{"compound": "α-cristobalite SiO2(101) surface with 4.9 Cl atoms per nm²", "system": "surface Si atom (bonded to 4 O; 2.9 Å below the surface's top heavy atom; one of 4 alike)", "method": "r²SCAN+rVV10", "min. Si-O bond distance [Å]": 1.61, "length of the longest silicon–oxygen bond [Å]": 1.62}